{"compound": "orthorhombic AlZr3Ge2Te3", "space_group": "Pmm2", "method": "r2SCAN+rVV10", "formation energy [eV/atom]": -0.88}
{"compound": "orthorhombic La3Ti4O12", "space_group": "Pmma", "system": "no spin", "method": "r²SCAN", "formation energy [eV/atom]": -3.57}
{"compound": "orthorhombic YCuZn", "space_group": "Pnma", "method": "r²SCAN", "formation energy [eV/atom]": -0.35}
{"compound": "tetragonal Na2MgSbBr", "space_group": "P4/nmm", "method": "optB86b-vdW", "formation energy [eV/atom]": -0.95}
{"compound": "BaCd18Zn17Se36", "space_group": "Fmm2", "method": "HSEsol", "formation energy [eV/atom]": -0.81}
{"compound": "MgNi3Cu2", "space_group": "R3m", "method": "r²SCAN", "formation energy [eV/atom]": 0.02}
{"compound": "hexagonal Ir3PtSb4", "space_group": "P63/mmc", "method": "r²SCAN", "formation energy [eV/atom]": -0.28}
{"compound": "tetragonal Cu2MgTiTe4", "space_group": "P-42m", "method": "r2SCAN+rVV10", "formation energy [eV/atom]": -0.46}